Compound  Space group  System  Functional  Remark  Result  measured
CoSi2  -  (110)-oriented film, t ≈ 10 Å, outermost Co atoms replaced with W  WC  -  density of states N(E) averaged over approximately E_F ± 0.2 eV 0.494 states/eV per atom  -
B2 KCl(110) surface  -  10.9 Å thick  HSE06@PBE  -  electron affinity (EA) 1.14 eV  KCl (Fm-3m): electron affinity 0.413 eV
Pb2SSe  R-3m  (11-20) surface, 4.3 Å film  GGA-PBEsol  -  ionization energy 4.72 eV  -
MoRu  P-6m2, No. 187  -  r²SCAN  -  lattice constant a 2.753 Å; c-axis lattice parameter 4.427 Å; ρ_calc 11.26 g/cm^3; nearest-neighbor distance averaged over all atoms 2.725 Å; shortest interatomic contact 2.725 Å  -
SnMoSeS3  Pm  -  MACE-MPA-0 (machine-learned potential)  doubtful: it includes the strain energy of another functional's geometry  ΔE_f -0.41 eV/atom  -
MgPb  R-3m  -  r²SCAN  -  N(E_F) 0.265 states/eV per atom; ⟨v_F⟩ 13.96 10⁵ m/s  -
In3GaAlSb5(11-20) surface  R3m, No. 160  6.8 Å thick  r²SCAN  -  theoretical energy band gap 0.41 eV  -
alpha-Nb2C  Pnma, No. 62  -  GGA-PBE  -  density of states N(E) averaged over approximately E_F ± 0.4 eV 0.458 states/eV per atom  -
SnSi4Ge5  Cm, No. 8  -  GGA-PBEsol  -  lattice constant a 6.928 Å; unit-cell edge length b 20.02 Å; c-axis lattice parameter 3.996 Å  -
CsNaCl2(11-20) surface  R-3m, No. 166  11.1 Å thick  HSE06@PBE  -  theoretical energy band gap 5.42 eV  -
C(10-11) surface  R-3, No. 148  slab thickness 7.1 Å, H-passivated  HSE06@PBE  -  electron affinity (EA) 0.81 eV  -
SiSn(0001) surface  P-6m2, No. 187  slab thickness 20.9 Å, H-passivated  SCAN  -  electron affinity (EA) 4.05 eV  -